First-principles data

crystal; space group; functional; remark; result
Y3NiGaS7; P63; HSE06; -; theoretical minimum direct energy gap 2.95 eV
Al1 In1 Li2 Se4; I-4; the RPA on formation and cohesion (on r²SCAN's orbitals); from fcc In; ΔEf^RPA -1.176 eV atom⁻¹